DFT results

Compound & Space group & Method & Bulk modulus B$_0$ [GPa] \\
\hline
In$_2$S$_8$Zn$_5$ & I-4m2 & DFT-PBEsol & 58 \\
Al$_2$NiRh & P4/mmm & DFT-PBEsol & 191 \\
InN$_3$ScY & Imm2 & PET-OMat-S+D3(BJ) (machine-learned potential) & 172 \\
BGa$_3$NSb$_3$ & Amm2 & vdW-DF2 & 47 \\
Ag$_2$CaSe$_2$ & P-3m1 & vdW-DF2 & 44 \\
CuIr$_3$Y$_4$ & Im-3m & DFT-PBEsol & 127 \\
MoTa$_4$W & P4/mmm & PET-MAD-S 1.6 (machine-learned potential) & 165 \\
HfSe$_2$Te$_2$Zr & P-3m1 & rVV10 & 31 \\
MoSi$_2$Zr$_3$ & Fmm2 & MACE-MPA-0 (machine-learned potential) & 137 \\
La$_3$Sb$_2$Se$_2$Y & Pm & DFT-PBEsol & 68 \\
MgBe2F6 & P-31m & DFT-PBEsol & 123 \\
Co$_3$Mn$_2$Tl & Cmmm & PET-OMat-S (machine-learned potential) & 148 \\
Mn$_2$O$_6$Y & P-31m & DFT-r2SCAN & 173 \\
Sr3AsBr3 & Pm-3m & SG4 & 32 \\
AgAuCs$_2$KP$_2$Rb & P1 & DFT-PBEsol & 22 \\
Br$_3$Cl$_3$Cs$_2$Te & Cm & HSE12 & 8 \\
HfPt$_2$Sr & P4/mmm & SevenNet-l3i5 (machine-learned potential) & 104 \\
C$_3$TaTiW & P-6 & PET-OMat-S (machine-learned potential) & 277 \\
Al$_5$Cu$_2$Ru$_3$ & P4/mmm & DFT-PBEsol & 175 \\
Sc$_2$Se$_3$ & R-3c & DFT-r2SCAN & 72 \\
Pt$_2$Ti & Cmcm & DFT-PBEsol & 229 \\
Mg3AuN & Pm-3m & PET-OMAD-S (machine-learned potential) & 86 \\
AlGa$_4$P$_3$Sb$_2$ & R3m & PET-MAD-S 1.6 (machine-learned potential) & 65 \\
BN$_3$Sr$_3$ & P4/mmm & PET-MAD-S 1.6 (machine-learned potential) & 69 \\
CuGa$_3$Ge$_2$Mg$_3$ & P-62m & MACE-MPA-0 (machine-learned potential) & 58 \\
CrTa$_2$V$_2$W & P4mm & DFT-PBEsol & 228 \\
GaScZr & P4/nmm & DFT-PBEsol & 90 \\
S$_2$Se$_3$Sn$_6$Te & C2/m & PET-OMat-S (machine-learned potential) & 32 \\
NbNi$_2$Zn$_3$ & P4/mmm & DFT-PBEsol & 167 \\
ScAlIr2 & P4/mmm & DFT-PBEsol & 212 \\
RbBiTe2 & R-3m & DFT-PBEsol & 28 \\
Bi$_2$O$_6$SnZn & R3 & DFT-PBEsol & 101 \\